BaPdAgGe₂ in I4̄m2, No. 119
functional: r²SCAN
remark: metallic, and in good metals electrons carry most of the heat
K/G: 2.34
speed of sound (longitudinal): 3.92 km/s
transverse sound velocity: 2.04 km/s
average speed of sound: 2.29 km/s
T_D: 243 K
minimum phonon thermal conductivity: 0.57 W m-1 K-1